- bare anatase TiO2(101), surface O atom (bonded to 2 Ti, and to Hf of the adsorbate; level with the adsorbate-free surface's top heavy atom; one of 2 alike) beside the adsorbed product of the step HfCl4 → HfCl3* + Cl*, coverage 0.86 per nm²: r²SCAN on r²SCAN+rVV10 geometries (remark: the product may have lower forms) O Bader charge (ground state) -1.19 e, Q_Bader of O (final state, incl. core-hole charge) -0.76 e, initial-state ΔBE(O 1s) range across like atoms (max − min) 0.28 eV
- the C54 TiSi2(001) / 11.9 F atoms per nm² / C54 TiSi2(001) junction, listed from the bottom up, close-packed rows parallel, with a the shortest axis and c the longest: r2SCAN (remark: an idealized interface; a lower structure may exist) Q_Bader/A of the F -10.0 e/nm²
- gaseous GeCl2(NH2)2, name: diaminodichlorogermane: CCSD(T)//ωB97X-D3(BJ) (remark: not checked against measurements) VIE 10.56 eV, adiabatic IE 9.57 eV, adiabatic electron affinity Eea 0.83 eV, vertical electron detachment energy of the anion 2.76 eV
- HfSiO4 in I41/amd, P on Si's site, charge -1, Cs symmetry: PBEsol at r²SCAN's lattice mean P–O distance (defect P to 3 O neighbours) 1.593 Å
- gas-phase dissociative electron attachment e⁻ + SiMeI3 → SiI3⁻ + CH3: CCSD(T)//ωB97X-D3(BJ) (remark: not checked against measurements) thermodynamic threshold (T = 0 K) 0.36 eV
- vapor-phase CH₃OH addition to RuOF₄ producing Ru(CH₃O)(OH)F₄: ωB97M-V//ωB97X-D3(BJ) (remark: not checked against measurements; spin-contaminated) activation enthalpy at 298 K relative to the separated reactants on the singlet surface 136.8 kJ mol⁻¹
- freestanding (100)-oriented Hf₀.₅Zr₀.₅O₂ thin film 6 cation layers thick, cut from the ferroelectric orthorhombic Pca2_1 phase, polar axis c, Hf and Zr in alternate planes, 1×2 cell, bare, doped with 1 Si for Hf per 51 Å² cell, dopants in the second cation layer at the face with the lower vacuum level before doping: one-shot HSE06 on r²SCAN+rVV10 orbitals and geometries (remark: not checked against measurements; the doped film is only metastable; the k-mesh can miss a band edge) ionisation energy (face with the higher vacuum level before doping) 8.36 eV, ionisation energy (face with the lower vacuum level before doping) 8.24 eV, electron affinity (face with the higher vacuum level before doping) 3.12 eV, electron affinity (face with the lower vacuum level before doping) 3.00 eV, computed VBM–CBM gap (counting any surface states) 5.2 eV
- polar o-Hf₀.₅Zr₀.₅O₂ with 6.25% of the cations replaced by Y and 1.56% of the O sites left vacant as compensation, coherently strained (001) film, -2% biaxial, disorder represented by one Hf₁₅Zr₁₅Y₂O₆₃ quasirandom cell, single ferroelectric domain, 1-axis long, 3-axis parallel to the fluorite-referenced polarization: PBEsol (remark: not checked against measurements) effective piezoelectric coefficient d33,f of a clamped film along the film normal -2.04 pm/V
- (11-20) surface of wurtzite (P63mc) AlN, with water at a chemical potential of -1.0 eV from a free molecule's energy at 0 K, lowest termination found: r²SCAN+rVV10 (remark: not checked against measurements) water coverage 11.2 H2O per nm²
- cadmium selenide in F4̄3m, cubic, embedded four-layer slab with hexagonal stacking on (111), for the two interfaces together: HSE06 on r²SCAN geometries change in electron potential energy across the fault in the direction of the cation face 0.111 eV
- amorphous Si3N4 with 4.3 NH2 and 4.3 NH per nm², reaction N-H* + Mo(NtBu)2(NMe2)2 → N-Mo(NtBu)2(NMe2)* + HNMe2 (Mo(NtBu)2(NMe2)2 = bis(tert-butylimido)bis(dimethylamido)molybdenum) at a full inhibitor layer of acetic acid (bound by AcOH + NH2* → C2H3O2* + NH3; 4.3 per nm²), less one molecule per cell,, 1.16 nm² cell: HSE06-D3(BJ)//r²SCAN+rVV10 (remark: not checked against measurements; an unconfirmed saddle; its edge-sharing tetrahedra may be unusually reactive; one patch of a glass that a learned potential made; the slab has a lower form) apparent activation energy relative to the separated reactants 0.62 eV, ΔE‡ (from the adsorbed state) 1.65 eV, inhibitor-induced shift in transition-state energy (inhibited minus uninhibited surface, each at its best site) 1.12 eV
- alpha-alumina, Rh_Al defect: r²SCAN with HSE06 band edges (remark: such peaks were too low in GaN) emission maximum assuming radiative hole capture by a center of charge -1 4.09 eV
- freestanding (001)-oriented ZrO₂ thin film 6 cation layers thick, cut from the ferroelectric orthorhombic Pca2_1 phase, c is the polar axis, F⁻ adsorption on the positive side and F-for-O substitution on the negative side, each at 2 per 27 Å², sides assigned from the as-cleaved polarization: one-shot HSE06 on r²SCAN+rVV10 orbitals and geometries (remark: not checked against measurements; the film left that phase as it relaxed, and what it became depends on the search; the k-mesh can miss a band edge) ionisation energy of the positively polarised face 8.39 eV, VBM depth below the vacuum level of the negative polar face 8.39 eV, electron affinity (EA) on the face with positive polarisation charge 3.04 eV, electron affinity χ of the negatively poled surface 3.04 eV, computed VBM–CBM gap (counting any surface states) 5.3 eV
- decomposition of adsorbed Al(N(CH₃)₂)2F to adsorbed Al(N(CH₃)₂)F and adsorbed N(CH₃)₂ on the Al-terminated (110) surface of γ-TiAl: rev-vdW-DF2 (remark: this method missed its lab check) transition-state energy relative to the adsorbed reactant 0.97 eV, transition-state level on the energy profile, with the gas-phase reactant as zero -1.95 eV
- amorphous InGaZnO4, O atom (bonded to 1 Ga and 3 Zn at 1.84 to 2.27 Å), defect-free, quenched sample 7: r2SCAN (remark: such values missed their lab check; a learned potential made the glass) ¹⁷O quadrupolar coupling constant C_Q 2.15 MHz, asymmetry parameter of the nuclear quadrupole interaction 0.64
- gas-phase reaction SiH3F → SiHF + H2: CCSD(T)//PBE0-D3(BJ) (remark: the same calculation in ωB97M-V missed its lab check on main-group barriers) activation enthalpy at 298 K (one step) 279.8 kJ mol⁻¹
- H2O impurity (one molecule, intact or as two OH) in amorphous 4:2:3 In-Ga-Zn oxide, at a site beside a void where it rests at charge 0 as two hydroxyls, with O bonded to In at 2.19 Å, In at 2.19 Å, Ga at 2.29 Å, and O bonded to In at 2.13 Å, In at 2.16 Å: HSE06 (remark: a learned potential made the glass; not checked against measurements, and a related check on crystals missed; one site in one model) energy of the dissociated state (two OH groups) relative to the molecular state -0.22 eV
- t-Hf₀.₅Zr₀.₅O₂ (101) slab in vacuum (P42/nmc, 5 cation layers), indexing cell: 3.6 × 3.6 × 5.2 Å, cation order: alternating Hf/Zr planes, surface cell: 2×1, adsorbates: none: r²SCAN+rVV10 (remark: not checked against measurements; the k-mesh can miss a band edge) average ionization potential of the two surfaces 7.14 eV, χ (mean of both faces) 2.76 eV, computed VBM–CBM gap (counting any surface states) 4.4 eV
- rhodium in Fm3̄m, cubic, freestanding 3.08 nm (111) film, 14 monolayers: PBEsol + non-self-consistent spin-orbit coupling on rescaled r²SCAN geometries (remark: functionals differ widely on its moments) density of states at the Fermi level 1.35 states/(eV atom)
- AbC/AcB structure of antiparallel (AP) bilayer SnSe₂, -4% equibiaxial strain, bottom-up stacking notation, uppercase anions: LDA (remark: not checked against measurements) d_int (distance between the layers' facing atomic planes) 2.866 Å, electrostatic potential difference (vacuum above minus vacuum below) 19.3 mV, frequency of the shearing vibration between rigid layers 18.2 cm^-1, interlayer breathing mode of rigid layers 28.8 cm^-1, V_top − V_bottom (mean electrostatic potential at each layer's atoms) 27.7 mV
- gas-phase ion-pair formation e⁻ + InH(OEt) → In(OEt)⁺ + H⁻ + e⁻: ωB97M-V//ωB97X-D3(BJ) (remark: not checked against measurements) thermodynamic threshold (T = 0 K) 8.32 eV
- F-covered Cu(111) surface (atomic F adlayer), 0.9 nm² surface supercell: harmonic free energies on optB88-vdW//rev-vdW-DF2 (remark: rough, and ignores reactions) θeq at 200 °C and 10 Pa F₂ 15.5 per nm², θeq at 300 °C and 10 Pa F₂ 15.5 per nm², θeq at 400 °C and 10 Pa F₂ 15.5 per nm²
- fragmentation of gaseous SnH₃(NiPr₂) into SnH₃ and NiPr₂⁻ upon electron capture: r²SCAN-D4//ωB97X-D3(BJ) (remark: not checked against measurements) thermodynamic threshold (T = 0 K) 1.53 eV
- clean Si(001)-(2×1), reaction SbH3(g) → SbH2* + H* (dissociative adsorption; SbH2 goes to the Si atom and H to the Ge atom) at the two atoms of one dimer (bare Si and bare Ge), surface cell area 2.36 nm²: transition-state theory on rev-vdW-DF2//r²SCAN+rVV10 (remark: r2SCAN+rVV10 missed its lab check on barriers; a lower path may exist) log10(rate/s⁻¹) per free site from the gas at 1 Torr, 400 °C 3.7, log10(rate/s⁻¹) per free site from the gas at 1 Torr, 600 °C 3.4, log10(rate/s⁻¹) per free site from the gas at 1 Torr, 800 °C 3.3, log10(rate/s⁻¹) per free site from the gas at 1 Torr, 1000 °C 3.2, lg(k/s⁻¹), adsorbed state → TS, at 400 °C 8.1, lg(k/s⁻¹), adsorbed state → TS, at 600 °C 9.1